DFT results

crystal & method & minimum optical phonon frequency ω$_{min}$ at the Γ point (imaginary modes negative) [cm^-1] & orientation-averaged phonon thermal conductivity at 300 K [W/mK] & lattice contribution to the thermal conductivity normal to the c axis at 300 K [W/mK] & c-axis lattice thermal conductivity at 300 K [W/mK] & orientation-averaged phonon thermal conductivity at 300 K for isotopically pure material [W/mK] \\
\hline
scheelite VScO$_{4}$ & DFT (r2SCAN) & 184.6 & 5.476 & 6.146 & 4.134 & 5.478 \\